Calculations on V_O (q = 0) in anatase-type ZrO2 (O-rich limit) with DFT-r2SCAN yield an E_form of 6.73 eV.
With r²SCAN+rVV10, we obtain for Vac_Se (q = 0) in Rb2AgVSe4 in Fddd, orthorhombic (Se-rich limit) an E_form of 2.57 eV.
Calculations on V_Sr (q = 0) in SrPdGe3 in I4mm, tetragonal (Sr-rich limit) with DFT-r2SCAN yield an E_form of 3.48 eV.
Calculations on V_C (q = 0) in ThHfZr2C4 in R3m, rhombohedral (C-rich limit) with DFT-r2SCAN yield an E_form of 0.20 eV.
With DFT-r2SCAN, we obtain for a neutral Ni vacancy in HfNi6Si4 in P-6m2 (Ni-rich) an E_form of 1.46 eV.
Calculations on V_Se (q = 0) in Cu2CdSnTe3Se in Cm, monoclinic (Se-rich limit) with r²SCAN+rVV10 yield an E_form of 2.12 eV.
With DFT-r2SCAN, we obtain for a neutral N vacancy in Ti8In4CN3 in P-3m1 (N-rich) an E_form of 4.60 eV.
With DFT-r2SCAN, we obtain for V_Pd (q = 0) in NaPd3InSn in P3m1, trigonal (Pd-rich limit) an E_form of 1.26 eV.
With DFT-r2SCAN, we obtain for a neutral N vacancy in HfTi3N4 in Cmmm (N-rich) an E_form of 3.03 eV.
Calculations on V_Fe (q = 0) in Fe2Pt3Al in P4/mmm, tetragonal (Fe-rich limit) with DFT-r2SCAN yield an E_form of 1.26 eV.
Calculations on V_O (q = 0) in LiNiNbO4 in P4322, tetragonal (O-rich limit) with r²SCAN+U yield an E_form of 5.54 eV.
Calculations on V_Te (q = 0) in Cu2Al2TeS3 in C2, monoclinic (Te-rich limit) with DFT-HSE06 yield an E_form of 2.81 eV.
With DFT-r2SCAN, we obtain for V_Y (q = 0) in X2-Y2SiO5 (Y-rich limit) an E_form of 13.97 eV.
Calculations on a neutral Ag vacancy in Ag2CdGeSe4 in I-4 (Ag-rich) with r²SCAN+rVV10 yield an E_form of 0.53 eV.
Calculations on V_Si (q = 0) in HoPt2Si2 in P4/nmm, tetragonal (Si-rich limit) with DFT-r2SCAN yield an E_form of 1.19 eV.
With DFT-r2SCAN, we obtain for V_O (q = 0) in monoclinic BaBiO3 in C2/m, monoclinic (O-rich limit) an E_form of 1.76 eV.
Calculations on V_S (q = 0) in Lu2ZnS4 in Pnma, orthorhombic (S-rich limit) with DFT-r2SCAN yield an E_form of 4.14 eV.
With DFT-r2SCAN, we obtain for V_Ga (q = 0) in Sc2GaTe in Cmcm, orthorhombic (Ga-rich limit) an E_form of 2.75 eV.
With r²SCAN+rVV10, we obtain for a neutral Hg vacancy in Hg4CdGa2Te8 in I-4m2 (Hg-rich) an E_form of 1.00 eV.
Calculations on V_Zr (q = 0) in CdI2-type ZrTe2 (Zr-rich limit) with r²SCAN+rVV10 yield an E_form of 5.14 eV.
With r²SCAN+rVV10, we obtain for V_Ge (q = 0) in GeTeSe in P21/m, monoclinic (Ge-rich limit) an E_form of 1.19 eV.
With DFT-PBEsol, we obtain for V_O (q = 0) in Bi6SbO12 in R-3, rhombohedral (O-rich limit) an E_form of 0.10 eV.
With DFT-r2SCAN, we obtain for V_N (q = 0) in Hf4ZnN2 in Cmcm, orthorhombic (N-rich limit) an E_form of 4.49 eV.
Calculations on V_Ni (q = 0) in β1-Ni3Si (Ni-rich limit) with DFT-r2SCAN yield an E_form of 1.55 eV.
With DFT-r2SCAN, we obtain for V_N (q = 0) in antiperovskite Ni3InN (N-rich limit) an E_form of 0.54 eV.
With DFT-r2SCAN, we obtain for V_N (q = 0) in DyHf4N6 in C2/m, monoclinic (N-rich limit) an E_form of 3.89 eV.
With DFT-r2SCAN, we obtain for V_N (q = 0) in Mg2InN in P63/mmc, hexagonal (N-rich limit) an E_form of 2.33 eV.
Calculations on V_Nb (q = 0) in zircon-type NbBO4 (Nb-rich limit) with DFT-r2SCAN yield an E_form of 17.22 eV.
With DFT-r2SCAN, we obtain for V_O (q = 0) in perovskite CaIrO3 (O-rich limit) an E_form of 3.67 eV.
With DFT-r2SCAN, we obtain for V_Zn (q = 0) in Zr2ZnN in Cmcm, orthorhombic (Zn-rich limit) an E_form of 2.24 eV.
With DFT-r2SCAN, we obtain for V_O (q = 0) in CaNb3O6 in Immm, orthorhombic (O-rich limit) an E_form of 5.60 eV.
Calculations on V_Ag (q = 0) in Ag2In2Te3S in C2, monoclinic (Ag-rich limit) with r²SCAN+rVV10 yield an E_form of 0.54 eV.